DFT results

We ran r2SCAN on rhombohedral Ni$_4$SrSb$_2$ (space group R-3m) and found that its optical reflectivity R at 450 nm is 39 %, its optical reflectivity R at 550 nm is 45 %, its optical reflectivity R at 633 nm is 53 % and its optical reflectivity R at 650 nm is 54 %.

We ran r2SCAN+rVV10 on cubic RaCl$_2$ (space group Fm-3m) and found that its formation energy from the elements is -2.96 eV atom⁻¹.

We ran r2SCAN+rVV10 on orthorhombic CuYSrTeSe$_2$ (space group Cmcm) and found that its EFG V$_{zz}$ (Sr) is -3.05 ×10²¹ V/m², its η of the EFG at Sr is 0.42, its magnitude of C$_Q$(Sr) is 22.5 MHz, its frequency of the uppermost Sr NQR line is 3.70 MHz, its EFG V$_{zz}$ (Y) is 1.84 ×10²¹ V/m² and its η of the EFG at Y is 0.68.

When monoclinic W$_6$PCl$_{17}$ (space group C2) is calculated with r2SCAN+U+rVV10, the shortest W–Cl bond length is 2.31 Å and the shortest W–P bond length is 2.50 Å.